Q: What does r²SCAN on HSE06 geometries give for a Cr atom occupying a Ga lattice site in zinc-blende gallium monoarsenide (charge 0, spin 3/2, about C3v symmetry, nucleus: As with 4 Ga at 2.45 to 2.46 Å, 6.18 Å from the atom with the most spin, mean of 6 alike) (remark: the isotropic part lacks core polarization; in a test radical the isotropic part was over 25% off the all-electron value)?
A: The ⁷⁵As isotropic hyperfine coupling constant a_iso is -1.43 MHz and the b(⁷⁵As) (anisotropic hf term, A∥ = a + 2b) is -2.16 MHz.

Task: estimate the r²SCAN+rVV10 result for ZrO2 in the polar orthorhombic phase (space group Pca2_1, No. 29) with uncompensated V_O on 1.56% of O sites (clamped to the polar phase's (001) plane at +2% biaxial strain, in its own lowest orientation, Zr32O63 cell).
Answer: volume per cation 34.67 Å³ and half the trace of the in-plane stress tensor (tensile positive) 6.5 GPa

Task: estimate the r²SCAN+rVV10 result for the band of the O-H stretch of OH bonded to three Mo (one mode per cell) at the reacting site after the step H2O → OH* + H* (H2O dissociates at a bond to H) on bare Mo(110) (1.1 nm² cell) (remark: such values missed their lab check in r2SCAN+rVV10; the product may have lower forms).
Answer: ω_harm 3746 1/cm, 0→1 transition wavenumber (Morse oscillator estimate) 3545 1/cm and harmonic vibrational frequency upon H-to-D isotopic substitution 2728 1/cm

Q: What does r2SCAN give for an H atom (of a hydroxyl; nearest O at 0.966 and 2.35 Å; its O has Zn at 2.01 Å (which has 4 O), In at 2.16 Å (5 O)) at interstitial H (charge -1; as a hydroxyl; nearest metals Zn at 2.7 Å, In at 2.7 Å, In at 3.1 Å, Zn at 3.2 Å and Ga at 3.3 Å) in In-Ga-Zn oxide (amorphous, 1:4:1 metal atomic ratio) (remark: such values missed their lab check, which had only other elements; a learned potential made the glass; metals trap two of the electrons, and in HSE06 such forms are almost never as stable as charge +1)?
A: The electric quadrupole coupling constant C_Q of the ²H nucleus is 0.302 MHz and the EFG asymmetry parameter η is 0.04.